At the r²SCAN + spin-orbit coupling level, Mn2RuTe6 (No. 162) shows a magnetic anisotropy constant of -4.20 MJ/m³ and a magnetic anisotropy energy of -3.0 meV per magnetic atom.
According to r²SCAN with hybrid band edges, an a-Ti0.8La0.2O1.9 gate dielectric on 1L MoS2 (remark: a learned potential made the glass; this method failed its lab check) has an electron barrier of 0.95 eV.
At the HSE06 hybrid DFT level, Na5O6Po (No. 12) shows a sizes of the largest moments within atomic spheres (O) of 0.55 μB.
At the r²SCAN+U level, NaCoPO4 (P21/c) (at 300 K) shows a four phonon percent of heat carrying phonons scattering of 11 and a tunnelling percent of conductivity of 14.
At the r²SCAN shifted to the HSE06 gap level, AgCeO8Pa2 (No. 22) shows a direct absorption at 589 nm of 16 per μm.
According to r²SCAN shifted to the HSE06 gap + spin-orbit coupling, N3Na2U (No. 12) has an onset of direct absorption at 10 per μm of 1.07 eV and a direct absorption at 589 nm of 15 per μm.
According to r2SCAN meta-GGA, Au3IrNb12 (No. 47) has a field gradient Vzz (Ir) of -1.52 ×10²¹ V/m², a field gradient's asymmetry (Ir) of 0.01, a quadrupole coupling size (Ir) of 30.0 MHz and a highest NQR line (Ir) of 15.0 MHz.
At the HSE06 + spin-orbit coupling level, p-type carriers in Si2Te (No. 63) shows a Seebeck coefficient at 900 K (doping 1e+19 per cm³) of -3 μV/K.
According to r²SCAN+rVV10, LiAlO2(100) with an Al(111) overlayer has a spacing of 2.28 Å.
At the r2SCAN meta-GGA level, IrLaO6Pd (No. 163) shows a quadrupole coupling size (Ir) of 543 MHz and a highest NQR line (Ir) of 271 MHz.
According to r²SCAN + spin-orbit coupling, CuGdO8W2 (No. 2) has an orbital moments (spins along [1 −0.58 0.44], Gd) of 0.016 μB and an orbital moments (spins along [1 0.70 −0.79], Gd) of 0.014 μB.
At the r²SCAN+rVV10 level, a neutral boron vacancy in BBa3O3Sb (No. 194) (B-rich conditions) (remark: ends as another defect, in which one Sb atom has left its own site and ends 1.3 Å from the empty one) shows a formation energy of 8.05 eV.
According to r2SCAN meta-GGA, ScMgPt2 (P4/mmm) has a field gradient Vzz (Pt) of -14.0 ×10²¹ V/m² and a field gradient's asymmetry (Pt) of 0.00.
At the r2SCAN meta-GGA level, Au4Si (No. 229) shows a field gradient Vzz (Au) of -20.2 ×10²¹ V/m², a field gradient's asymmetry (Au) of 0.00, a quadrupole coupling size (Au) of 268 MHz and a highest NQR line (Au) of 134 MHz.
According to HSE06 + spin-orbit coupling, Cu2HgSe4Si (No. 121) has a undoped conductivity over relaxation time (600 K) of 0.00069 ×10¹⁸ per Ω m s and a undoped conductivity over relaxation time (900 K) of 0.024 ×10¹⁸ per Ω m s.
At the r²SCAN + spin-orbit coupling level, F6K2NaV (No. 166) shows a magnetic anisotropy constant of -0.18 MJ/m³ and a magnetic anisotropy energy of -0.16 meV per magnetic atom.